DFT results

ligand redistribution Rh(CH₂CHCH₂)₃(g) + AlCl₃(g) → Rh(CH₂CHCH₂)₂Cl(g) + Al(CH₂CHCH₂)Cl₂(g) by ωB97X-D3(BJ) -> ΔS of reaction at 1 bar and 298 K 46.7 J/(mol K), ΣZPE(products) − ΣZPE(reactants) -4.7 kJ/mol
gas-phase silylation reaction ZnCl₂ + SiH₄ → Zn(SiH₃)Cl + HCl by ωB97X-D3(BJ) -> ΔS of reaction at 1 bar and 298 K 16.7 J/(mol K), ΣZPE(products) − ΣZPE(reactants) -3.0 kJ/mol
gas-phase oxidative addition Mo(CH2CHCH2)Cp(CO) + NH3 → MoH(CH2CHCH2)(NH2)Cp(CO) by ωB97X-D3(BJ) -> ΔS of reaction at 1 bar and 298 K -158.1 J/(mol K), ΣZPE(products) − ΣZPE(reactants) 3.4 kJ/mol
abstraction SiCl(CH₃)₃(g) + H(g) → Si(CH₃)₃(g) + HCl(g) by ωB97X-D3(BJ) -> ΔS of reaction at 1 bar and 298 K 47.1 J/(mol K), ΣZPE(products) − ΣZPE(reactants) 10.4 kJ/mol
ligand redistribution SiHCl₃(g) + Al(C₂H₅)₃(g) → SiCl₃CH₂CH₃(g) + AlH(C₂H₅)₂(g) by ωB97X-D3(BJ) -> ΔS of reaction at 1 bar and 298 K 8.6 J/(mol K), ΣZPE(products) − ΣZPE(reactants) -1.3 kJ/mol
gas-phase reaction IrH(CO)₄ + HCl → IrCl(CO)₄ + H₂ by ωB97X-D3(BJ) -> ΔS of reaction at 1 bar and 298 K -22.7 J/(mol K), ΣZPE(products) − ΣZPE(reactants) -10.0 kJ/mol
gas-phase oxidative addition Ru(PhEt) + HCl → RuH(PhEt)Cl, PhEt: ethylbenzene by ωB97X-D3(BJ) (ωB97X-V for some structures) -> ΔS of reaction at 1 bar and 298 K -156.4 J/(mol K), ΣZPE(products) − ΣZPE(reactants) 13.2 kJ/mol
the gas-phase addition MoO2Br2 + N2H4 → MoO(NH2NH)(OH)Br2 by ωB97X-D3(BJ) -> ΔS of reaction at 1 bar and 298 K -175.7 J/(mol K), ΣZPE(products) − ΣZPE(reactants) 5.8 kJ/mol
gas-phase reaction SiCl₄ + H₂O₂ → SiCl₃OOH + HCl by ωB97X-D3(BJ) -> ΔS of reaction at 1 bar and 298 K 4.0 J/(mol K), ΣZPE(products) − ΣZPE(reactants) -9.1 kJ/mol
gas-phase reaction MoO2Br2 + B(OH)(OSiH3)2 → MoO(OB(OSiH3)2)(OH)Br2, second reactant: a molecular model of boron's hydroxyl; surface modeled: silica by ωB97X-D3(BJ) -> ΔS of reaction at 1 bar and 298 K -189.7 J/(mol K), ΣZPE(products) − ΣZPE(reactants) 2.1 kJ/mol
ligand redistribution TaI₅(g) + SiH₂Cl₂(g) → TaHI₄(g) + SiHCl₂I(g) by ωB97X-D3(BJ) -> ΔS of reaction at 1 bar and 298 K 20.6 J/(mol K), ΣZPE(products) − ΣZPE(reactants) -0.2 kJ/mol
abstraction Si₂H₆(g) + H(g) → SiH₃SiH₂(g) + H₂(g) by ωB97X-D3(BJ) -> ΔS of reaction at 1 bar and 298 K 33.6 J/(mol K), ΣZPE(products) − ΣZPE(reactants) 1.6 kJ/mol
the gas-phase oxidative addition Ru(cymene) + SiH2Cl2 → Ru(SiH2Cl)(cymene)Cl, cymene: p-cymene by ωB97X-D3(BJ) (ωB97X-V for some structures) -> ΔS of reaction at 1 bar and 298 K -185.7 J/(mol K), ΣZPE(products) − ΣZPE(reactants) 8.1 kJ/mol
gas-phase reaction WF₆ + CH₃OH → W(CH₃O)F₅ + HF by ωB97X-D3(BJ) -> ΔS of reaction at 1 bar and 298 K 6.4 J/(mol K), ΣZPE(products) − ΣZPE(reactants) -5.7 kJ/mol
gas-phase ligand exchange Al(CH3CH(CH3)O)(CH3)2 + SiH3N(CH3)2 → Al(CH3CH(CH3)O)(N(CH3)2)(CH3) + SiH3CH3 by ωB97X-D3(BJ) -> ΔS of reaction at 1 bar and 298 K -32.2 J/(mol K), ΣZPE(products) − ΣZPE(reactants) 2.3 kJ/mol
gas-phase reaction MoOF4 + cyclo[OSiH2OSiH2OSiH2OSiH2] → MoO(OSiH2OSiH2OSiH2OSiH2F)F3, second reactant: a molecular model of a siloxane ring of four Si; surface modeled: silica by ωB97X-D3(BJ) (remark: the new group bends back onto the metal, which a surface may not allow) -> ΔS of reaction at 1 bar and 298 K -181.4 J/(mol K), ΣZPE(products) − ΣZPE(reactants) 6.1 kJ/mol
gas-phase protolytic ligand exchange between Al(CH₃)₃ and HN(CH₃)₂ forming Al(N(CH₃)₂)(CH₃)₂ and CH₄ by ωB97X-D3(BJ) -> ΔS of reaction at 1 bar and 298 K -38.0 J/(mol K), ΣZPE(products) − ΣZPE(reactants) -0.2 kJ/mol
gas-phase oxidative addition RhCp + Si2H6 → Rh(SiH3)2Cp by ωB97X-D3(BJ) -> ΔS of reaction at 1 bar and 298 K -157.9 J/(mol K), ΣZPE(products) − ΣZPE(reactants) 8.4 kJ/mol
gas-phase reaction SiCl(CH3)3 + Si(OSiH3)3 → Si(CH3)3 + SiCl(OSiH3)3, second reactant: a molecular model of an E′ centre, which is a threefold Si with an unpaired electron; surface modeled: silica by ωB97X-D3(BJ) -> ΔS of reaction at 1 bar and 298 K -1.5 J/(mol K), ΣZPE(products) − ΣZPE(reactants) 0.4 kJ/mol
gas-phase silylation reaction TaCl₅ + SiHCl₃ → Ta(SiCl₃)Cl₄ + HCl by ωB97X-D3(BJ) -> ΔS of reaction at 1 bar and 298 K -16.5 J/(mol K), ΣZPE(products) − ΣZPE(reactants) -6.0 kJ/mol
gas-phase reaction RhH(CO)₄ + CH₃OH → Rh(CH₃O)(CO)₄ + H₂ by ωB97X-D3(BJ) -> ΔS of reaction at 1 bar and 298 K -30.7 J/(mol K), ΣZPE(products) − ΣZPE(reactants) -21.0 kJ/mol
ligand redistribution HfI₄(g) + SiH₂Cl₂(g) → HfClI₃(g) + SiH₂ClI(g) by ωB97X-D3(BJ) -> ΔS of reaction at 1 bar and 298 K 24.2 J/(mol K), ΣZPE(products) − ΣZPE(reactants) -0.6 kJ/mol
the gas-phase silylation SiH3N(CH3)2 + SiH2Cl2 → SiH3SiHCl2 + HN(CH3)2 by ωB97X-D3(BJ) -> ΔS of reaction at 1 bar and 298 K 9.9 J/(mol K), ΣZPE(products) − ΣZPE(reactants) 5.0 kJ/mol
gas-phase ligand exchange ScCp3 + AlH3 → ScHCp2 + AlH2Cp by ωB97X-D3(BJ) -> ΔS of reaction at 1 bar and 298 K 60.3 J/(mol K), ΣZPE(products) − ΣZPE(reactants) -1.6 kJ/mol